First-principles data

Crystal & Space group & System & Method & Result \\
\hline
YZn2Al & R-3m & at the lattice parameters of YPd2Al & hybrid DFT (HSE06) & D(E) averaged from about 0.2 eV below to about 0.2 eV above EF 0.370 states/eV per atom; ⟨vF⟩ 7.222 10⁵ m/s \\
PdSn2 & Fm-3m & uniaxially strained by +3% along [001] & DFT (r2SCAN) & D(E) averaged from about 0.2 eV below to about 0.2 eV above EF 0.364 states/eV per atom; ⟨vF⟩ 10.03 10⁵ m/s; uniaxial stress (+ tensile, − compressive) 1.763 GPa \\
CaCu2 & Imma & - & hybrid DFT (HSE06) & D(E) averaged from about 0.2 eV below to about 0.2 eV above EF 0.318 states/eV per atom; GH 25.17 GPa; Young's modulus (Voigt–Reuss–Hill average) 65.15 GPa; Poisson's ratio (Hill) 0.294; polycrystalline longitudinal sound velocity 4.235 km s⁻¹; polycrystalline shear wave velocity 2.287 km s⁻¹ \\
BaAu3Si & R3m & - & hybrid DFT (HSE06) & D(E) averaged from about 0.2 eV below to about 0.2 eV above EF 0.271 states/eV per atom \\
V2Sn & I4/mmm & under 6 GPa pressure & DFT (LDA) & D(E) averaged from about 0.2 eV below to about 0.2 eV above EF 0.693 states/eV per atom; ⟨vF⟩ 3.171 10⁵ m/s \\
BaLuB2O6 & R-3 & - & PBEsol+U & D(E) averaged from about 0.2 eV below to about 0.2 eV above EF 0.777 states/eV per atom \\
AgCu4In & F-43m & - & hybrid DFT (HSE06) & D(E) averaged from about 0.2 eV below to about 0.2 eV above EF 0.324 states/eV per atom \\
ReRhCoSi & F-43m & - & hybrid DFT (HSE06) & D(E) averaged from about 0.2 eV below to about 0.2 eV above EF 0.230 states/eV per atom; degree of spin polarisation around EF 85.72 %; GH 65.37 GPa; Young's modulus (Voigt–Reuss–Hill average) 179.4 GPa; elastic modulus C11 286.8 GPa; elastic modulus C12 206.8 GPa \\